Calculated properties

According to rMGGAC, a substitutional Al impurity at the Si site (site 3 of 3) in Co2Ni3Si10 (space group I4/mmm) (2.5% Al doping) (remark: doubtful: the run may have ended in a false, metastable or unconverged electronic or spin state) has a density of states within about 0.4 eV of the Fermi energy of 0.160 states/eV per atom.
At the HSE06 level, the neutral La self-interstitial in La2Ni3RhSi4 (space group P-4m2) (30-atom host supercell) shows a density of states within about 0.4 eV of the Fermi energy of 0.345 states/eV per atom.
According to PBEsol, a substitutional Zr impurity at the Y site (10-fold site) in Pd2Y3 (space group R-3) (1 out of 18) has a density of states within about 0.4 eV of the Fermi energy of 1.020 states/eV per atom.
According to HSE06, a substitutional Zr impurity at the Sc site in CSc6Si2 (space group Fm-3m) (1 out of 24) has a density of states within about 0.4 eV of the Fermi energy of 0.698 states/eV per atom.
At the PBEsol level, a neutral Al monovacancy (5-fold site) in Al2CaCu2 (space group P4/nmm) (30-atom host supercell) shows a density of states within about 0.4 eV of the Fermi energy of 0.479 states/eV per atom.
At the PBEsol level, a substitutional Pd impurity at the Ni site (12-fold site) in AuCuNi2 (space group P4mm) (1 out of 16) shows a density of states within about 0.4 eV of the Fermi energy of 1.071 states/eV per atom, a spin polarisation in the vicinity of the Fermi level of -46.06 %, a net spin magnetisation per cell of 7.059 μB and a max. atomic spin moment m_s of 0.526 μB.
At the LDA level, a neutral C interstitial in Zr4N3 (space group I4/mmm) (35-atom cell) shows a density of states within about 0.4 eV of the Fermi energy of 0.414 states/eV per atom.
According to LDA, Ag5Ga3Sr2 (space group P-4m2) has a density of states within about 0.4 eV of the Fermi energy of 0.345 states/eV per atom.